Computed values

Ge(111), with one H on each top Ge atom, after replacing 2.4 H per nm² by Br, removal of one surface atom as GeBr(g), 1.25 nm² cell by r²SCAN+rVV10 (remark: not checked against measurements; an upper bound) => removal energy at the easiest site found, with any ligands taken from the surface 5.06 eV
O-covered GaAs(110) at a coverage of 13.3 O atoms/nm², starting from the clean surface, removal of one surface atom as Ga(g), in-plane supercell area: 1.35 nm2 by rev-vdW-DF2//r²SCAN+rVV10 (remark: not checked against measurements; a rebuilt layer, which a real surface needn't reach; an upper bound) => removal energy at the easiest site found, with any ligands taken from the surface 5.29 eV
initially bare Si(100), with buckled dimers (p(2×2)), after adsorbing 6.8 HCl per nm², removal of one surface atom as SiCl2(g), 1.18 nm² cell by rev-vdW-DF2//r²SCAN+rVV10 (remark: not checked against measurements; a rebuilt layer, which a real surface needn't reach; an upper bound) => removal energy at the easiest site found, with any ligands taken from the surface 1.79 eV
Ir(111)-(2×2)-O (0.25 ML O in fcc hollows) with 7.9 F per nm² adsorbed, removal of one surface atom as IrF(g), in-plane supercell area: 1.02 nm2 by r²SCAN+rVV10 (remark: not checked against measurements; a rebuilt layer, which a real surface needn't reach; an upper bound) => removal energy at the easiest site found, with any ligands taken from the surface 7.39 eV
I-covered 4H-SiC(11-20) (bare starting surface, 1.9 I nm⁻²), removal of one surface atom as SiI(g), in-plane supercell area: 1.07 nm2 by HSE06//r²SCAN+rVV10 (remark: not checked against measurements; an upper bound) => removal energy at the easiest site found, with any ligands taken from the surface 8.50 eV
diamond(111), with one H on each top C atom, after replacing 13.7 H per nm² by F, removal of one surface atom as CF2(g), in-plane supercell area: 0.88 nm2 by r²SCAN+rVV10 (remark: not checked against measurements; an upper bound) => removal energy at the easiest site found, with any ligands taken from the surface 8.36 eV
Rh(100) slab, initially bare, with Br surface coverage of 13.9 atoms per square nanometre, removal of one surface atom as RhBr3(g), in-plane supercell area: 1.15 nm2 by RPBE//r²SCAN+rVV10 (remark: not checked against measurements; a rebuilt layer, which a real surface needn't reach; an upper bound; its electronic state is in doubt; r2SCAN+rVV10's magnetism here may be an artefact) => removal energy at the easiest site found, with any ligands taken from the surface 2.78 eV
rearranged form of bare C54-TiSi2(001), after adsorbing 15.3 S per nm², removal of one surface atom as SiS(g), 1.57 nm² cell by r²SCAN+rVV10 (remark: not checked against measurements; a rebuilt layer, which a real surface needn't reach; an upper bound) => removal energy at the easiest site found, with any ligands taken from the surface 3.20 eV
initially bare TiO<sub>2</sub>-terminated tetragonal SrTiO<sub>3</sub>(001) surface with 2 F in place of each of 2.5 O per nm², removal of one surface atom as SrF2(g), in-plane supercell area: 1.21 nm2 by RPBE//r²SCAN+rVV10 (remark: not checked against measurements; an upper bound) => removal energy at the easiest site found, with any ligands taken from the surface 2.90 eV
(001) surface of anatase TiO<sub>2</sub>, initially clean, following adsorption of 3.1 HBr nm⁻², removal of one surface atom as H2O(g), in-plane supercell area: 1.28 nm2 by rev-vdW-DF2//r²SCAN+rVV10 (remark: not checked against measurements; a rebuilt layer, which a real surface needn't reach; an upper bound; the starting surface has a lower form) => removal energy at the easiest site found, with any ligands taken from the surface 0.98 eV
initially bare GaN(10-10) after substitution of 2.0 N per nm², each by 3 Br, removal of one surface atom as GaBr3(g), in-plane supercell area: 0.99 nm2 by rev-vdW-DF2//r²SCAN+rVV10 (remark: not checked against measurements; an upper bound) => removal energy at the easiest site found, with any ligands taken from the surface 4.09 eV
initially bare amorphous InGaZnO4, after adsorbing 3.4 HF per nm², removal of one surface atom as ZnF2(g), 1.16 nm² cell by RPBE//r²SCAN+rVV10 (remark: not checked against measurements; a rebuilt layer, which a real surface needn't reach; an upper bound; one patch of a glass that a learned potential made) => removal energy at the easiest site found, with any ligands taken from the surface 2.84 eV